First-principles data

m-hafnium oxide, Li atom occupying a Hf lattice site, total magnetic moment 1 μB for q = 0 and 0 μB for q = -1 by DD-r²SCAN (remark: the host also self-traps holes; such barriers missed their lab check, and real ones can be far lower) → Eb (Marcus), hole capture, q = -1 0.02 eV